Computed values

Within transition-state theory on rev-vdW-DF2//r2SCAN+rVV10, the reaction Ru(C5H5)* + H2 → RuH(C5H5)* + H* (with that H on an atom that held the fragment) on methylated amorphous SiO2 (a model of SiOCH), with 2.8 Si-CH3 and 1.4 OH per nm², carrying the product of O-H* + RuCp2 → O-Ru(C5H5)* + CpH (10 Pa gas pressure, 1.45 nm² cell) (remark: not checked against measurements; one patch of a glass that a learned potential made; the slab may have a lower form) is found to have a log10 of the surface reaction rate constant relative to the adsorbed state, k in s⁻¹, T = 250 °C of 4.4.